First-principles data

| compound | space group | case | functional | result |
|---|---|---|---|---|
| Hf₃AuCu₂Zn₃ | P31m, trigonal | V_Zn (q = 0) center, supercell size: 27 atoms, reference: pure elements | r2SCAN+D3(BJ) | formation energy E_f 2.23 eV |
| Mg₂CdZnTe₄ | Amm2, orthorhombic | In_Cd center, on 1 of 4 sublattice sites | r2SCAN+D4 | substitution energy 1.14 eV |